{"compound": "LiIrGa2", "space_group": "Fm-3m, no. 225", "system": "r2SCAN structure", "method": "r2SCAN + SOC + Boltzmann transport with a constant relaxation time", "remark": "the same calculation in r2SCAN missed its lab check on Hall coefficients for a constant mean free path", "ordinary Hall effect (OHE) coefficient at 295 K (weak field, negative for electrons) [×10⁻¹⁰ m³/C]": 1.07}